| Crystal | Symmetry | Functional | Volume per atom [Å³/atom] |
|---|---|---|---|
| PdCuSn<sub>4</sub> | I4/mcm | r2SCAN | 21.3 |
| YAuSe2 | Ama2 | r2SCAN | 23.9 |
| SrAu<sub>6</sub>Ge | R-3m | r2SCAN | 22.1 |
| KTlMoCl<sub>6</sub> | P-31c | r²SCAN+U+rVV10 | 30.5 |
| LiMgCd<sub>6</sub> | P-6m2 | r2SCAN | 20.3 |
| SrSb<sub>2</sub>S<sub>4</sub> | Cc | r²SCAN+rVV10 | 25.5 |
| Nb<sub>8</sub>Au | I4/mmm | r2SCAN | 17.9 |
| Sr2Pt4Al3Si | P-4m2 | r2SCAN | 19.4 |
| Ta6Fe7 | R-3m | r2SCAN | 14.3 |
| YSn | Pnma | r2SCAN | 27.5 |
| Sn<sub>4</sub>As<sub>3</sub>Se | Cmmm | r²SCAN+rVV10 | 24.1 |
| Ca<sub>2</sub>Au<sub>3</sub>Sn | Pmm2 | r2SCAN | 23.3 |
| In<sub>2</sub>Rh<sub>3</sub>O<sub>8</sub> | C2/m | r2SCAN | 11.9 |
| FePdSe<sub>4</sub> | C2/m | r²SCAN+rVV10 | 19.7 |
| Pd<sub>5</sub>Ag<sub>2</sub>Te | I4mm | r2SCAN | 16.6 |
| C<sub>12</sub>H<sub>7</sub>Cl<sub>4</sub>NO<sub>2</sub>S | P-1 | r²SCAN+rVV10 | 12.9 |